Simulation summary

We ran r²SCAN on H diffusing along the (10-11)[1-210] STGB of hcp Ru (remark: this method missed its lab check) and found that its E<sub>segr</sub> vs the solute in its ground-state site in bulk Ru (<0 = bound) is -0.06 eV.